Computed values

| compound | symmetry | method | lightness (L*) | a* value | CIELAB b* | chroma C* |
|---|---|---|---|---|---|---|
| GaSc | P4/mmm, no. 123 | r²SCAN | 75 | 0.00 | -5 | 5 |
| Nb₂SiTe₄ | P2/m, no. 10 | r²SCAN+rVV10 | 70 | 1 | 2 | 2 |
| In₃Mg₄Zn | P4/mmm, no. 123 | r²SCAN | 93 | -3 | 0.00 | 3 |
| PdRu₂Y₄ | R3̄m, no. 166 | r²SCAN | 79 | 2 | 6 | 6 |
| AlB₄Y | Cmmm, no. 65 | r²SCAN | 74 | 2 | 3 | 3 |
| Ca₂PdRuSn₄ | Amm2, no. 38 | r²SCAN | 74 | -2 | -1 | 2 |
| Cu₂NiSc₃ | Cmmm, no. 65 | r²SCAN | 66 | 5 | 4 | 6 |
| CaAgAu2Al2 | P-3m1 | r²SCAN | 84 | -1 | 10 | 10 |
| FeRh₄Zn₂Zr | P4/mmm, no. 123 | r²SCAN | 78 | 1 | -3 | 3 |
| B₄Br₅La₄ | C2/m, no. 12 | r²SCAN+rVV10 | 60 | -14 | 12 | 19 |
| AgHf₂Zr | P4/mmm, no. 123 | r²SCAN | 82 | 0.00 | 5 | 5 |
| Al₄GaNi₂ | R3̄m, no. 166 | r²SCAN | 75 | 7 | 4 | 8 |